Simulation summary

LDA on r²SCAN geometries predicts that the (111) ISF in Si (space group Fd3̄m, no. 227) (with 2×10²⁰ free holes per cm³) (remark: not checked against measurements) has a fault energy of 32.7 mJ/m².
CCSD(T)//ωB97X-D3(BJ) predicts that the gas-phase dissociative ionization e⁻ + IrMeCl3 → IrCl3⁺ + CH3 + 2 e⁻ (remark: not checked against measurements; a ground state's spin is unsure) has a thermochemical threshold energy at 0 K of 11.69 eV.
B3LYP-D4/C-PCM predicts that the fourth intermediate in the aqueous cleavage of the Si-N bond of SiF3-N(SiH3)2 (a cluster model of silicon nitride) by water (helped by H2PO4⁻) (3 further explicit waters, etchant at 1 mol/L, associative path; at this point: adduct) has a Si-N distance (bond to the leaving group) of 2.013 Å, a Si-O distance (new bond) of 1.633 Å and an angle between the new bond and the bond to the leaving group of 92 degrees.
TASK on r²SCAN geometries predicts that the F-43m GaAs host with sulfur incorporated at 3.7% of the arsenic lattice positions (8.1×10²⁰ cm⁻³) (periodic array of neutral dopants, at the undoped r2SCAN lattice, no spin-orbit coupling) (remark: the same calculation in HSE06 missed its lab check; the Fermi level is uncertain; the sampled k-points may miss some valleys) has a Fermi level above the valence band edge of 2.214 eV and a rise of the absorption edge of 0.741 eV.
r²SCAN on HSE06 geometries predicts that an Al vacancy (V_Al) in corundum (Al₂O₃) (charge -1, spin 1, about C1 symmetry, nucleus: Al with 6 O at 1.76 to 2.08 Å, 1.94 Å from the atom with the most spin, mean of 2 alike) (remark: the isotropic part lacks core polarization) has an isotropic ²⁷Al hyperfine coupling a of -7.54 MHz and an axial ²⁷Al hyperfine coupling b (A∥ = a + 2b) of 0.53 MHz.
PBEsol predicts that TiO₂ (rutile) ((100) film strained 50% of the way to the lattice of SnO2, space group Pnn2) (remark: not checked against measurements) has a lowest zone-center optical phonon (24-atom cell, no LO-TO splitting) of 72 cm-1 and a highest zone-center optical phonon (24-atom cell, no LO-TO splitting) of 811 cm-1.
r2SCAN gives a Zn atom (neighbours O at 1.90, 1.94, 2.04 and 2.16 Å; nearest metal Zn at 3.15 Å; 5.84 Å from the defect) at an O vacancy holding one H (charge 0; as H on metal; the missing O was bonded to 5 Zn; nearest metals Zn at 2.0 Å, Zn at 2.2 Å, Zn at 2.2 Å, Zn at 2.4 Å and Zn at 2.4 Å) in a-Ga-Zn-O (cation ratio Ga:Zn = 1:5) (remark: a learned potential made the glass; it may ionize in a larger cell; this form is never the stable one in HSE06) a net s spin on the atom (in its PAW sphere) of 0.005 electrons, a net p spin on the atom (in its PAW sphere) of 0.002 electrons and a net d spin on the atom (in its PAW sphere) of 0.001 electrons.
r²SCAN+rVV10 predicts that polar orthorhombic (Pca21) ZrO2 with Ba on 3.12% of the cation sites and compensating vacancies on 1.56% of the O sites ((111) film at +3% biaxial strain, one quasi-random Zr31BaO63 cell) has a volume per cation site of 35.37 Å³, a mean polar displacement of the anions from their fluorite sites of 0.242 Å and a mean in-plane stress (positive if tensile) of 7.6 GPa.
rev-vdW-DF2 on r²SCAN+rVV10 geometries gives one Kr atom in glassy SiO₂ of low density (at one cell's bottleneck, in a ring of 8 Si and 8 O atoms, centred 2.36 Å from the nearest atom of the undisturbed glass, closest contact Kr to O 2.78 Å) (remark: not checked against measurements; the glass is a bond-switching model) a barrier to permeation (highest point of the easiest path through the glass, relative to the free gas) of 1.07 eV and a barrier to diffusion (highest point of the easiest path through the glass, relative to the lowest site) of 1.30 eV.
r2SCAN predicts that O-deficient orthorhombic Pca2_1 Hf₀.₇₅Zr₀.₂₅O₂ with uncompensated vacancies on 4.69% of the O sites (stress-free, one quasi-random Hf24Zr8O61 cell, single domain, axis 1 the long one and 3 along the polarization as counted from fluorite) (remark: not checked against measurements) has an elastic constant C11 of 367 GPa, an elastic constant C22 of 389 GPa, an elastic constant C33 of 370 GPa, an elastic constant C23 of 126 GPa, an elastic constant C13 of 109 GPa and an elastic constant C12 of 145 GPa.
r²SCAN ΔSCF on r²SCAN+rVV10 geometries predicts that a C atom (bonded to 3 H and Al; one of 2 alike) of intact adsorbed AlMe2(OiPr) on Mo(110) with half a monolayer of O adsorbed at three-fold hollows in a (2×1) pattern (coverage 0.89 per nm²) (remark: not checked against measurements; at best metastable, as a reacted form is lower) has an initial-state part of the C 1s shift (relative to C bonded to 3 H and Al in gaseous AlMe2(OiPr), after adding the adsorbate-free surface's work function) of 0.38 eV.
PBEsol predicts that a 3-atom W cluster on bare Ge(100), with buckled dimers (p(2×2)) (lowest form found, including any reaction with the surface) (remark: the same calculation in r2SCAN+rVV10 missed its lab check; may include a change of the surface itself; an atom lies within the surface; it reacts with the surface, and a lower structure may well be missing) has a binding energy per atom against isolated adatoms (positive if bound) of 0.95 eV, an energy per atom relative to the bulk metal of 1.65 eV and a binding energy per atom against free atoms (positive if bound) of 7.50 eV.
r²SCAN ΔSCF on r²SCAN+rVV10 geometries gives a Cl atom (in ClF, which has no bond to the surface; bonded to F) of reacted ClF3 (split into ClF (with no bond to the surface) and 2 × F (on Hf)) on OH-terminated amorphous HfO₂ (6.7 OH nm⁻²) (coverage 0.84 per nm²) (remark: its lab check passed, but had no case like this; one small patch, and a learned potential made the glass; other products may be lower; less sure, as electrons probably drifted into a level that the hole pulls down) a core-level Cl 2p3/2 binding energy (from the vacuum level of the adsorbate-free surface, calibrated to one measured line) of 205.24 eV.
r2SCAN predicts that interstitial hydrogen in amorphous indium gallium zinc oxide (In:Ga:Zn = 4:1:1) (174-atom sample no. 4) (remark: a learned potential made the glass; the activation energy is too high, to judge by measurements) has a long-range migration barrier from the deepest site (charge +1) of 1.42 eV.
r²SCAN on r²SCAN+rVV10 geometries predicts that the 180° domain wall on (10-10) in wurtzite Ga0.500Sc0.500N (the zigzag inversion boundary IDB*, one random arrangement of 216 sites) (remark: not checked against measurements) has a wall energy of 171 mJ/m² and a mean barrier for the wall to move one step, held flat of 164 mJ/m².
LC-ωPBE-D3(BJ)/SMD//B3LYP-D4 gives the aq. reaction producing CH₃COOH + Si(OH)(SiH₃)₂(OSiH₃) from CH₃C(O)OOH + Si(OH)(SiH₃)₃ (undissociated molecules at 1 mol/L in pure water, no explicit solvent) (remark: checked against only a few measurements) a Gibbs energy of reaction at 25 °C of -510.2 kJ/mol.
CCSD(T)//PBE0-D3(BJ) gives the gas-phase reaction Zn(OEt)2 → Zn(OH)(OEt) + C2H4 (remark: not checked against measurements) a reaction enthalpy at 298 K of 47.7 kJ/mol.
a collision-limit estimate on r²SCAN-D4//PBE0-D3(BJ) with Lindemann falloff predicts that the gas-phase reaction SiI3N(CH3)2 → SiI2N(CH3)2 + I (remark: not checked against measurements) has a log10 of an upper bound on the rate constant in s⁻¹ (300 °C, in 100 Pa of N2) of -6.9.
RPBE ΔSCF on r²SCAN+rVV10 geometries predicts that a C atom (bonded to 3 H and C; C-C 1.52 Å; one of 2 alike) of gaseous 1,3-diisopropyltriazene (Htriaz) (isolated molecule) has a core-level C 1s binding energy (from the vacuum level, calibrated to one measured line) of 290.15 eV and a core-level C 1s binding-energy shift (relative to C bonded to 4 H in gaseous CH4) of -0.69 eV.
r²SCAN-D4//ωB97X-D3(BJ) predicts that dissociative electron attachment to gas-phase SiH(vinyl) yielding C₂H₃⁻ and neutral SiH (remark: not checked against measurements) has a thermochemical threshold energy at 0 K of 2.92 eV.
r²SCAN + Landauer transport predicts that the Σ77 (645)[11-2] symmetric tilt grain boundary in fcc Al (remark: this method missed its lab check) has a specific resistance of 0.349 fΩ m², a mean electron reflection probability of 32.8 % and a Landauer conductance per area of 0.9385 ×10¹⁵ S/m².
LAK + Landauer transport gives the asymmetric Σ75 grain boundary (3 4̄ 0)/(2 1̄1 10) (52.2°) of Cu (fcc) with O at the interface (lowest arrangement found, 8.34 solute atoms per nm²) (remark: the same calculation in r2SCAN missed its lab check on pure metals' clean boundaries; a lower structure may exist) a specific resistance added to the clean boundary's of 1.647 fΩ m², a specific resistance of 1.85 fΩ m², a mean electron reflection probability of 68.3 % and a Landauer conductance per area of 0.3695 ×10¹⁵ S/m².
r²SCAN (VASP) predicts that lithium replacing ruthenium at the intrinsic stacking fault on the (111) plane in Ru (space group Fm3̄m, no. 225) (remark: this method missed its lab check) has a change in the fault energy per 1% of sites (estimated for a dilute random solution) of 4.1 mJ/m².
r2SCAN predicts that an O atom (bonded to 2 Ga and 1 Zn; 3.17 Å from the defect) at interstitial H (charge +1; as a hydroxyl; nearest metals Zn at 2.2 Å, Zn at 2.4 Å, Zn at 2.5 Å, Ga at 2.7 Å and Zn at 2.9 Å) in a-Ga-Zn-O (cation ratio Ga:Zn = 2:1) (remark: not checked against measurements; a learned potential made the glass; without the cell's charged background, about 0.2 eV higher per unit of positive charge; with the core hole its sign may differ) has an initial-state O 1s binding-energy shift (relative to its element's mean in the defect-free film) of 0.35 eV and an initial-state O 1s binding-energy shift (relative to the same atom without the defect) of 0.16 eV.